compound; space group; functional; result
orthorhombic EuZn2Si2O7; Cmcm; r2SCAN; max. atomic-sphere spin moment ms 6.75 μB
alpha-C2H2O4; -; r2SCAN+rVV10; "bulk modulus divided by modulus of rigidity 1.31; P-wave velocity VP 4.80 km s⁻¹; shear wave velocity 2.95 km s⁻¹; vm 3.26 km s⁻¹; θD 466 K; lower limit of lattice thermal conductivity 1.4 W m⁻¹ K⁻¹"
tetragonal V2Mo3Ru; I41/amd; r2SCAN; "unscreened intraband plasma energy 5.10 eV; minimum Drude plasma frequency over polarization directions 5.00 eV; lowest plasmon excitation energy 10.89 eV; solar absorptance αs (opaque) 34 %; VLT (10 nm film) 12 %; hyperbolic bandwidth 0.00 eV"
ScMn3B2; P6/mmm; r2SCAN; "ε″ (interband, 0.5 eV) 44; ε″ (interband, 0.75 eV) 25; ε″ (interband, 1 eV) 21; ε″ (interband, 1.25 eV) 22; ε″ (interband, 1.5 eV) 17; ε″ (interband, 2 eV) 17"